Calculated properties

crystal & case & method & remark & result \\
\hline
Ru(0001), with a quarter layer of O in hcp hollows (2×2) & surface Ru atom (bonded to H, O and 9 Ru; 1.1 Å below the adsorbate-free surface's top heavy atom; one of 2 alike) beside the adsorbed product of the step Ru(dmbd)(CO)3 → C9H9O3Ru* + H* (Ru(dmbd)(CO)3 dissociates at a C-H bond of one of the diene's methyls; dmbd = 2,3-dimethylbutadiene), coverage 0.99 per nm² & r2SCAN+rVV10 & the product may have lower forms & Ru–H bond length 1.87 angstrom; Ru–O bond length 2.01 angstrom; shortest Ru–Ru bond length 2.57 angstrom; Ru-Ru bond length (max) 2.85 angstrom \\
clean (110) surface of RuAl & surface Ru atom (bonded to H, 6 Al and 4 Ru; level with the adsorbate-free surface's top heavy atom) beside reacted RuCp2 (split into C10H9Ru (on Al and Ru) and H (on Ru)), coverage 1.00 per nm² & r2SCAN+rVV10 & other products may be lower & Ru–H bond length 1.83 angstrom; shortest Ru-Al bond distance 2.57 angstrom; longest Ru–Al bond length 2.61 angstrom; shortest Ru–Ru bond length 2.92 angstrom; Ru-Ru bond length (max) 3.02 angstrom \\